First-principles data

TaRh2Cu (P4/mmm, no. 123) by DFT-r2SCAN (remark: metallic, and in good metals electrons carry most of the heat) => electronic thermal conductivity by Wiedemann Franz at 300 K 80 W/(m K), bulk over shear modulus 2.24, longitudinal sound speed 5.48 km/s, transverse sound speed 2.90 km/s, mean sound speed 3.24 km/s, Debye temperature 400 K, minimum lattice thermal conductivity 1.1 W/(m K)
Mg2Ni3As (R-3m, no. 166) by DFT-r2SCAN (remark: metallic, and in good metals electrons carry most of the heat) => electronic thermal conductivity by Wiedemann Franz at 300 K 52 W/(m K), bulk over shear modulus 1.87, longitudinal sound speed 6.04 km/s, transverse sound speed 3.38 km/s, mean sound speed 3.76 km/s, Debye temperature 471 K, minimum lattice thermal conductivity 1.3 W/(m K)
MgNi2B2 (I4/mmm, no. 139) by DFT-r2SCAN (remark: metallic, and in good metals electrons carry most of the heat) => electronic thermal conductivity by Wiedemann Franz at 300 K 48 W/(m K), bulk over shear modulus 2.07, longitudinal sound speed 7.59 km/s, transverse sound speed 4.12 km/s, mean sound speed 4.59 km/s, Debye temperature 639 K, minimum lattice thermal conductivity 1.9 W/(m K)
Ti2VMo2 (R-3m) by DFT-r2SCAN (remark: metallic, and in good metals electrons carry most of the heat) => electronic thermal conductivity by Wiedemann Franz at 300 K 13 W/(m K), bulk over shear modulus 3.48, longitudinal sound speed 5.68 km/s, transverse sound speed 2.59 km/s, mean sound speed 2.92 km/s, Debye temperature 349 K, minimum lattice thermal conductivity 0.98 W/(m K)
bcc V by DFT-r2SCAN (remark: metallic, and in good metals electrons carry most of the heat) => electronic thermal conductivity by Wiedemann Franz at 300 K 26 W/(m K), bulk over shear modulus 6.65, longitudinal sound speed 6.05 km/s, transverse sound speed 2.14 km/s, mean sound speed 2.43 km/s, Debye temperature 306 K, minimum lattice thermal conductivity 1.0 W/(m K) [experimental value: longitudinal speed of sound = 6023 m/s (293 K), transverse speed of sound = 2774 m/s (293 K), Debye temperature = 380 K (calorimetric, low-temperature limit)]
Ta2NbSb (P42/mmc, no. 131) by DFT-r2SCAN (remark: metallic, and in good metals electrons carry most of the heat) => electronic thermal conductivity by Wiedemann Franz at 300 K 12 W/(m K), bulk over shear modulus 2.13, longitudinal sound speed 4.91 km/s, transverse sound speed 2.64 km/s, mean sound speed 2.95 km/s, Debye temperature 333 K, minimum lattice thermal conductivity 0.82 W/(m K)
TiMoB2 (Amm2, no. 38) by DFT-r2SCAN (remark: metallic, and in good metals electrons carry most of the heat) => electronic thermal conductivity by Wiedemann Franz at 300 K (PBEsol) 56 W/(m K), bulk over shear modulus 1.22, longitudinal sound speed 9.28 km/s, transverse sound speed 5.81 km/s, mean sound speed 6.40 km/s, Debye temperature 877 K, minimum lattice thermal conductivity 2.5 W/(m K)
DyZn2 (Imma, no. 74) by DFT-r2SCAN (remark: metallic, and in good metals electrons carry most of the heat) => electronic thermal conductivity by Wiedemann Franz at 300 K 22 W/(m K), bulk over shear modulus 1.69, longitudinal sound speed 3.99 km/s, transverse sound speed 2.29 km/s, mean sound speed 2.55 km/s, Debye temperature 282 K, minimum lattice thermal conductivity 0.66 W/(m K)